Task: estimate the r²SCAN result for a neutral Bi vacancy in V<sub>4</sub>Bi<sub>6</sub>SrO<sub>20</sub> in No. 2 (Wyckoff 2i, x = 0.2, y = 0.71, z = 0.67, bismuth-rich growth).
Answer: formation enthalpy 6.28 eV

Task: estimate the r²SCAN with HSE06 band edges result for Li at an interstitial site in NaBH<sub>4</sub> (sodium tetrahydroborate) in No. 137 (remark: further charges may be stable).
Answer: (+1/0) charge transition level above the VBM 6.33 eV and (+1/0) charge transition level below the CBM 1.29 eV